First-principles data

| Formula | System | Method | Remark | O 1s core-level binding energy (CLBE, from the surface's pre-adsorption vacuum level, aligned to one measured peak) [eV] | O 1s core-level shift with respect to the substrate line [eV] |
|---|---|---|---|---|---|
| α-cristobalite SiO2(101) with 4.9 single silanols per nm² | surface O atom (bonded to Si, and to Si of the adsorbate; 0.4 Å below the adsorbate-free surface's top heavy atom) beside the adsorbed product of the step O-H* + SiPh(OMe)3 → O-SiPh(OMe)2* + MeOH, coverage 0.61 per nm² | HSE06 ΔSCF on r2SCAN+rVV10 geometries | its lab check passed, but had no case like this; the product may have lower forms | 537.94 | -0.01 |